{"formula": "AlH2(EtCp) adsorbed on Al/Ru-terminated RuAl(110)", "xc": "rev-vdW-DF2", "remark": "an adsorbate's ring lies on the surface, and has nearly left its metal", "nearest-neighbour Al_ads–Ru_surf distance [Å]": 2.45, "shortest aluminum-aluminum bond from adsorbate to surface [Å]": 2.56, "nearest-neighbour C_ads–Ru_surf distance [Å]": 2.23, "nearest-neighbour H_ads–Ru_surf distance [Å]": 1.70, "longest carbon-carbon bond length in the adsorbate [Å]": 1.54, "Al-C bond length of the adsorbed species [Å]": 2.04}